r2SCAN+D3(BJ) gives a 2D slab of ordered GaSe0.75S0.25 in C2/m (layer number N = 1) a cleaving energy of 0.3 J m-2. r2SCAN+D4 gives a 2D slab of In3GaSe3S in Pmc21 (layer number N = 1) a cleaving energy of 0.2 J m-2. optB88-vdW predicts that a sheet of HfS2 in R-3m (3 layers) has a cleaving energy of 0.4 J m-2. LDA gives a 2D slab of MgPt3O8 in R-3m (layer number N = 1) a cleaving energy of 0.2 J m-2. rev-vdW-DF2 gives a 2D slab of orthorhombic PdS2 (layer number N = 1) a cleaving energy of 0.4 J m-2. PET-OMat-S+D3(BJ) (machine-learned potential) predicts that a sheet of 2H-MoSSe in P63mc (3 layers) has a cleaving energy of 0.6 J m-2. rVV10 predicts that a sheet of CdSbI in P21/m (2 layers) has a cleaving energy of 0.3 J m-2. r2SCAN+D3(BJ) predicts that a 2D slab of TiSnS3Se in Pm (2 ML) has a cleaving energy of 0.3 J m-2. PET-OMat-S+D3(BJ) (machine-learned potential) predicts that a 2D slab of ordered ZrS1.75Se0.25 in Cm (3 ML) has a cleaving energy of 0.4 J m-2. rVV10 gives a 2D slab of Mo2SSeTe2 in Cm (3 ML) a cleaving energy of 0.5 J m-2. r2SCAN+D3(BJ) predicts that a 2D slab of Zr3S2Se4 in C2/m (layer number N = 1) has a cleaving energy of 0.3 J m-2. rVV10 predicts that a 2D slab of Zr2SSeTe2 in Pm (3 ML) has a cleaving energy of 0.4 J m-2. LDA gives a 2D slab of TiSbSe4 in C2/m (2 ML) (remark: doubtful) a cleaving energy of 0.3 J m-2. HSE06+D3 predicts that a 2D slab of MgTe in R-3m (2 ML) has a cleaving energy of 0.2 J m-2. r2SCAN+D3(BJ) predicts that a 2D slab of PbCdI4 in C2/m (layer number N = 1) has a cleaving energy of 0.2 J m-2. HSE06+D3 gives a sheet of In2Ga2SSe3 in Pm (2 layers) a cleaving energy of 0.2 J m-2. rVV10 gives a 2D slab of ordered GeS0.5Te0.5 in Pmc21 (4 ML) a cleaving energy of 0.5 J m-2. r2SCAN+D3(BJ) predicts that a sheet of Po3Bi2 in R-3m (3 layers) has a cleaving energy of 0.4 J m-2. rev-vdW-DF2 predicts that a 2D slab of LaOAt in P4/nmm (2 ML) has a cleaving energy of 0.2 J m-2. rev-vdW-DF2 gives a sheet of BaSeS in Cmcm (2 layers) a cleaving energy of 0.4 J m-2. r2SCAN+D3(BJ)-ATM predicts that a 2D slab of In2Te5 in C2/m (layer number N = 1) has a cleaving energy of 0.3 J m-2. r2SCAN+D3(BJ) predicts that a 2D slab of WSSe in Pnnm (layer number N = 1) has a cleaving energy of 0.5 J m-2. r2SCAN+rVV10 gives a 2D slab of MoO2Cl2 in Pmc21 (2 ML) a cleaving energy of 0.1 J m-2. rev-vdW-DF2 gives a 2D slab of brucite-type H2CoO2 (layer number N = 1) a cleaving energy of 0.5 J m-2. rVV10 gives a 2D slab of TaFeTe2 in P3m1 (layer number N = 1) a cleaving energy of 0.5 J m-2. r2SCAN+D3(BJ) predicts that a sheet of LiScI4 in C2/m (1 layer) has a cleaving energy of 0.2 J m-2. r2SCAN+rVV10 gives a 2D slab of Ge2BiSb3Te8 in Pm (2 ML) a cleaving energy of 0.3 J m-2. r2SCAN+D3(BJ) gives a 2D slab of In3Ga3Se4Te2 in Cm (2 ML) a cleaving energy of 0.3 J m-2. r2SCAN+D3(BJ) predicts that a 2D slab of SbAsO3 in P21/c (3 ML) has a cleaving energy of 0.4 J m-2. rVV10 predicts that a 2D slab of ordered Hf0.75Ti0.25Te2 in R-3m (2 ML) has a cleaving energy of 0.4 J m-2. rVV10 predicts that a 2D slab of Ti2Sn3Se10 in C2/m (2 ML) has a cleaving energy of 0.4 J m-2. HSE06+D3 predicts that a 2D slab of WMoSSe3 in P2/m (layer number N = 1) has a cleaving energy of 0.4 J m-2.